{"formula": "W(CO)6 precursor or reactant on a fluorinated hexagonal wurtzite ZnO(10-10) surface with 11.9 fluorine atoms per nm²", "case": "coverage 0.75 per nm², intact", "xc": "rev-vdW-DF2//r2SCAN+rVV10", "remark": "not checked against measurements; the surface is metastable, as it has a lower form", "adsorption energy (negative if bound) [eV]": -0.45}
{"formula": "RhCp(CO)2 adsorbed on Rh(111) precovered with 12.7 H per nm²", "case": "1.57 nm² cell", "xc": "RPBE//rev-vdW-DF2", "remark": "the same calculation in rev-vdW-DF2 missed its lab check on clean surfaces", "adsorption energy E_ads (negative = bound) [eV]": -0.71}
{"formula": "BuSH adsorbed on bare NiAl(110)", "case": "coverage 1.08 per nm², intact", "xc": "rev-vdW-DF2", "remark": "the same calculation in r2SCAN+rVV10 missed its lab check", "adsorption energy (negative if bound) [eV]": -0.86}
{"formula": "pyrrole adsorbed on Si(100)-(2×1), with one OH and one H on each dimer, and every OH on the same side of the row", "case": "coverage 0.85 per nm², intact", "xc": "RPBE-D3//r2SCAN+rVV10", "remark": "not checked against measurements", "adsorption energy (negative if bound) [eV]": -0.56}
{"formula": "Zr(NMe2)4 adsorbed on amorphous Al2O3 with 7.2 OH per nm²", "case": "coverage 0.45 per nm², intact", "xc": "HSE06-D3//r2SCAN+rVV10", "remark": "not checked against measurements; one small patch, and a learned potential made the glass; the surface is metastable, as it has a lower form; at best metastable, as a reacted form is lower in r2SCAN+rVV10", "adsorption energy (negative if bound) [eV]": -2.09}
{"formula": "W(CO)6 on fluorinated m-ZrO2(-111), surface F density 18.0 × 10¹⁴ cm⁻²", "case": "coverage 0.75 per nm², intact", "xc": "RPBE-D3//r2SCAN+rVV10", "remark": "not checked against measurements; the surface is metastable, as it has a lower form; a bond of the surface opens", "adsorption energy (negative if bound) [eV]": -0.38}
{"formula": "ZrCl4(ads) on a-SiO2, OH site density 4.1 /nm²", "case": "coverage 0.69 per nm², intact", "xc": "RPA+rSE@PBEsol//r2SCAN+rVV10", "remark": "not checked against measurements; distant slab atoms move, so it may depend on the cell's size; one small patch, and a learned potential made the glass; the surface is metastable, as it has a lower form", "adsorption energy (negative if bound) [eV]": -1.31}
{"formula": "adsorbed O2 on Ir(111)", "xc": "RPBE//rev-vdW-DF2", "remark": "the same calculation in rev-vdW-DF2 missed its lab check", "adsorption energy E_ads (negative = bound) [eV]": -0.87, "formation energy referenced to gas-phase H2O and H2 [eV]": 3.85}